Simulation summary

RPBE+D4 gives H diffusion along the coincidence interface of Ir(111) with two sheets of graphene (matched at 13:16 surface cells, rotated by 13.9°, graphene strained by -0.5% and -0.5%) (remark: the same calculation in r2SCAN missed its lab check; an idealized interface) a substitutional H energy relative to the most stable H site there of 1.83 eV and an E(H_i) − E(most stable H state there) of 0.00 eV.
r²SCAN gives H diffusion along the coincidence interface of Cu(111) with C-terminated 3C-SiC(-1-1-1) (matched at 13:9 surface cells, rotated by 13.9°, SiC strained by -1.4% and -1.4%) (remark: this method missed its lab check; an idealized interface) a substitutional H energy relative to the most stable H site there of 0.00 eV and an E(H_i) − E(most stable H state there) of 0.30 eV.
GGA-PBEsol gives H grain-boundary diffusion in the Σ = 11 (113)[1-10] symmetric tilt GB of FCC Au (remark: the same calculation in r2SCAN missed its lab check) a substitutional H energy relative to the most stable H site there of 0.44 eV and an E(H_i) − E(most stable H state there) of 0.00 eV.
RPBE gives H diffusion along the coincidence-site-lattice interface between Ir(111) and N-terminated WC-structured TaN(0001) (16:13 lattice match, 13.9° rotation, strains of 2.7% and 2.7% in TaN) (remark: the same calculation in r2SCAN missed its lab check; an idealized interface) a substitutional H energy relative to the most stable H site there of 0.00 eV and an E(H_i) − E(most stable H state there) of 0.52 eV.
RPBE predicts that diffusion of hydrogen in bulk tungsten (remark: the same calculation in r2SCAN missed its lab check) has a substitutional H energy relative to the most stable H site there of 2.00 eV and an E(H_i) − E(most stable H state there) of 0.00 eV.
GGA-PBEsol predicts that H diffusion along the Σ11 (332)[1-10] symmetric tilt grain boundary in bcc Mo (remark: the same calculation in r2SCAN missed its lab check) has a substitutional H energy relative to the most stable H site there of 1.70 eV and an E(H_i) − E(most stable H state there) of 0.00 eV.
GGA-PBEsol predicts that H diffusion along the Σ7 (0001) twist grain boundary in hcp Ru (remark: the same calculation in r2SCAN missed its lab check) has a substitutional H energy relative to the most stable H site there of 1.82 eV and an E(H_i) − E(most stable H state there) of 0.00 eV.